Calculated properties

## (11-20)-oriented δ1-MoN surface, thickness t = 8.6 Å
r²SCAN results
work function Φ: 4.37 eV
experimental value: MoN (phase not stated): work function = 5.33 eV (capacitor top electrode material)

## MgCoF4 (Cmmm), (010) surface, 6.6 Å film
PBE+U results
electron affinity χ: 3.49 eV

## TiMoIr3Co3 (Pm)
SevenNet-l3i5 (machine-learned potential) results
ΔHf: -0.34 eV/atom

## 3R-NbS2
PBE+D3(BJ) results
electronic density of states near the Fermi level (within about 0.2 eV): 0.860 states/eV per atom
Fermi-surface average of vF: 2.499 10⁵ m/s